Formula & System & Functional & Remark & Change in energy once the other metal atoms can change sites [eV] \\
\hline
(100) face of ZnCl$_{2}$ in the δ phase & vacancy left by removing a top Zn atom (originally bonded to 4 Cl) and 2 Cl, 1.82 nm² slab cell & RPBE//r2SCAN+rVV10 & not checked against measurements & -0.49 \\
(110) ZnF$_{2}$ surface & vacancy left by removing a top Zn atom (originally bonded to 5 F) and 2 F, 1.65 nm² slab cell & ωB97M-V//r2SCAN+rVV10 & not checked against measurements & -0.68 \\
surface site with coordination number 5 on α-AlF$_{3}$(01-12) & vacancy left by removing a top Al atom (originally bonded to 5 F) and 3 F, 1.92 nm² slab cell & HSE06-D3(BJ)//r2SCAN+rVV10 & not checked against measurements & -0.31 \\